DFT results

SrCuMn2O6 (space group C2/m); GGA-PBE; formation energy per atom: -1.76 eV/atom
KGaF4 (space group I-42m); r²SCAN+rVV10; formation energy per atom: -2.93 eV/atom
NaLiS (space group P2_13); r²SCANh; formation energy per atom: -1.36 eV/atom
Sr2Mn2AsF5 (space group I4mm); r²SCAN+U; formation energy per atom: -2.96 eV/atom
Ta4B5C (space group Cmcm); r²SCAN; formation energy per atom: -0.73 eV/atom
U2BN (space group R-3m); r²SCAN; formation energy per atom: -0.88 eV/atom
ScUO4 (space group R-3m); GGA-PBEsol; formation energy per atom: -3.38 eV/atom
NiMn2(BO3)2 (space group Pnn2); r²SCAN+U; formation energy per atom: -2.19 eV/atom